DFT results

Calculations on a $\mathrm{v_{O}}$[0] center (site 5 of 6) in MgO$_{2}$Sn [Pm] (24-atom supercell, elemental reference states) with SevenNet-0+D3(BJ) (machine-learned potential) (remark: doubtful: it relaxed to a cell whose proportions differ from the given one's by over 8%) yield a formation energy of 4.31 eV. Calculations on a $\mathrm{Mo_{Ta}}$[0] center in MoS$_{4}$Ta [P$\bar{6}$m2] (24-atom supercell, elemental reference states) with DFT (LDA) (remark: doubtful: it includes the strain energy of another functional's geometry) yield a formation energy of 0.38 eV. Calculations on a $\mathrm{v_{Ag}}$[0] center in AgAl$_{2}$Pd [Fm$\bar{3}$m] (32-atom supercell, elemental reference states) with PET-MAD-S 1.6 (machine-learned potential) yield a formation energy of -0.40 eV. With MACE-MPA-0 (machine-learned potential), we obtain for a $\mathrm{Al_{As}}$[0] center (site 2 of 2) in ordered AlP$_{0.6}$As$_{0.4}$ [R3m] (30-atom supercell, elemental reference states) a formation energy of 2.69 eV.